[DFT (PBEsol)] Sc3Tl2InS6 in C2/m (remark: doubtful): electron effective mass = 0.89 m_0
[TASK] Li2TaNbO6 in Amm2 (remark: doubtful): electron effective mass = 3.38 m_0
[PBEsol+U] HfZr3O8 in C222: electron effective mass = 0.62 m_0
[TASK] Rb₄BeP₂ in #166: electron effective mass = 0.41 m_0
[WC] CdAg2SnS4 in I-4: electron effective mass = 0.09 m_0
[DFT (LDA)] CsNaPdH₂ in #107 (remark: doubtful: the gap is so narrow that the bands may be inverted): electron effective mass = 0.30 m_0
[hybrid DFT (HSE06)] CsYCdBr6 in P312: electron effective mass = 0.61 m_0
[DFT (r2SCAN)] Mg₃PBr₃ in #221: electron effective mass = 0.31 m_0
[DFT (r2SCAN)] KInF₂Cl₂ in #123: electron effective mass = 0.41 m_0
[DFT (r2SCAN)] LiAg₂Al₃O₆ in #12: electron effective mass = 0.61 m_0
[r²SCAN+D3(BJ)-ATM] GeHfO₄ in #14: electron effective mass = 0.45 m_0
[DFT (PBEsol)] Zn2HfO4 in C2/m: electron effective mass = 0.34 m_0
[SCAN+rVV10] Rb₂Li₂ZnCdSe₄ in #21: electron effective mass = 0.21 m_0
[r²SCAN+D3(BJ)] CdSnGeO₅ in #15: electron effective mass = 0.27 m_0
[DFT (r2SCAN)] Sr₃CaS₃O in #123: electron effective mass = 0.44 m_0
[optB88-vdW] Sr₄Po₃S in #221: electron effective mass = 0.34 m_0
[DFT (r2SCAN)] RbAu3S2 in P-3m1 (remark: doubtful: two programs disagree under PBEsol): electron effective mass = 0.37 m_0
[MS-B86bl] SrMgS₂O₈ in #164: electron effective mass = 0.52 m_0
[LDA+U] RbFeO₆Cl in #149 (remark: doubtful): electron effective mass = 3.25 m_0
[TASK] LaHI₂ in #160: electron effective mass = 1.92 m_0
[hybrid DFT (HSE06)] Al₂B₃N₄P in #44: electron effective mass = 0.49 m_0
[DFT (PBEsol)] BaSiSe3 in C2/m (remark: doubtful): electron effective mass = 0.70 m_0
[rVV10] Sr₂SnI₆ in #12: electron effective mass = 0.69 m_0
[DFT (PBEsol)] LaTaN₂O in #46: electron effective mass = 0.37 m_0